DFT results

According to r2SCAN meta-GGA, a Ga atom (bonded to 4 O at 1.82 to 1.89 Å) in InGaZnO4 (amorphous, quench rate = 270 K/ps) (pristine structure from quench run 2) (remark: such values missed their lab check; a learned potential made the glass) has a quadrupole interaction constant C_Q of the ⁷¹Ga nucleus of 15.0 MHz and a η_Q of 0.38.